Simulation summary

Q: What does the Bethe-Salpeter equation for an X-ray absorption spectrum (on r2SCAN's bands) give for Li(NH3)Cl (space group #36)?
A: The Bethe–Salpeter Li 1s photoabsorption cross section at the lowest-energy peak is 12.76 Mb.

Q: What does the Bethe-Salpeter equation for an X-ray absorption spectrum (on r2SCAN's bands) give for LiHF2 (space group R-3m)?
A: The Bethe–Salpeter Li 1s photoabsorption cross section at the lowest-energy peak is 8.550 Mb.

Q: What does the Bethe-Salpeter equation for an X-ray absorption spectrum (on r2SCAN's bands) give for gamma-eucryptite (LiAlSiO4) (space group #7)?
A: The Bethe–Salpeter Li 1s photoabsorption cross section at the lowest-energy peak is 6.800 Mb.

Task: estimate the the Bethe-Salpeter equation for an X-ray absorption spectrum (on r2SCAN's bands) result for Rb2LiAlH6 (space group #164).
Answer: Bethe–Salpeter Li 1s photoabsorption cross section at the lowest-energy peak 10.36 Mb